r2SCAN+rVV10 run on K3Na2ThP3 [C2/m, No. 12] finished: cell volume per atom = 30.3 A^3/atom
r2SCAN+rVV10 run on Mn2SnS4 [Cmmm, No. 65] finished: maximum local magnetic moment = 4.30 μB, μ_0M_s = 0.00 T, magnetic energy difference ΔE = E_other − EFM (lowest-energy other order) = -101 meV per magnetic atom
r2SCAN+U run on Na2ZnBeF6 [Fm-3m, No. 225] finished: net magnetization = 0.00 μ_B/atom
r2SCAN+rVV10 run on KBeF3 [Cmc21, No. 36] finished: net magnetization = 0.00 μ_B/atom